Calculated properties

| compound | space group | case | theory | computed energy gap [eV] |
|---|---|---|---|---|
| La6IrTe2 | #189 | - | HSE06 | 0.00 |
| Ba2CaReO6 | I4/m | (100) surface, 8.8 Å film | HSE06 | 0.00 |
| VMoCu10 | #12 | - | vdW-DF-C09 | 0.00 |
| Zr2VFe3 | #194 | - | PBEsol+DMFT | 0.00 |
| Y2IrGa3 | P63/mmc | (10-10) surface, 9.4 Å film | r2SCAN | 0.00 |
| (010) MgLu2TiO6 surface | #14 | t_film = 8.3 Å | r²SCAN+rVV10 | 3.46 |
| (100) InGaSSe surface | #31 | t_film = 3.9 Å | HSE06 | 1.79 |
| Hg3STe2 | #36 | - | PBEsol | 0.00 |